DFT results

Task: estimate the LAK on r2SCAN geometries result for heavily niobium-doped SnO2 (P42/mnm) with 3.12% tin-site substitution (8.6×10²⁰ cm⁻³) (periodic charge-neutral doping, pristine r2SCAN lattice constants, SOC not included) (remark: the same calculation in HSE06 missed its lab check; dopant states pin the Fermi level, so the carrier count is an estimate).
Answer: calculated change in the gap between the host-like VBM and CBM on doping 0.106 eV

Q: What does r2SCAN meta-GGA give for an excess fluorine atom in a-Ta36Si14N50 (in one cell, at the highest saddle of the easiest endless path, with nearby atoms Si 2.05, Ta 2.23, Ta 2.23, N 2.27, Ta 2.57 Å away) (remark: a learned potential made the glass)?
A: The imaginary vibrational frequency of F in the fixed host (lowest of three modes) is 107 cm⁻¹, the ν2 of F (fixed host, ν1 ≤ ν2 ≤ ν3) is 296 1/cm and the ν_max of the three F modes (host fixed) is 421 1/cm.

Task: estimate the harmonic transition-state theory on rev-vdW-DF2 result for the reaction Mo((CH3)3CN)2(NH2)* → Mo((CH3)3CNH)((CH3)3CN)(NH)* on Mo/N-terminated β-Mo2N(001) (remark: this method missed its lab check on barriers; the program warned about an electronic state).
Answer: log10 k_fwd (s⁻¹) at 200 °C 0.6, log10 k_fwd (s⁻¹) at 300 °C 2.9, log10 k_fwd (s⁻¹) at 400 °C 4.6 and log10 of the reverse rate constant in s⁻¹ at 300 °C 4.3

Q: What does LAK on r2SCAN geometries give for a Zn atom (bonded to 4 O; 3.86 Å from the defect) at an O vacancy (charge +2; the missing O was bonded to 1 Ga and 2 Zn; nearest metals Ga at 1.8 Å, Zn at 2.1 Å, Zn at 2.2 Å, Ga at 3.2 Å and Zn at 3.5 Å) in amorphous Ga-Zn-O with Ga:Zn = 1:1 (remark: such values missed their lab check; a learned potential made the glass)?
A: The zinc-67 quadrupolar coupling C_Q is 28.8 MHz.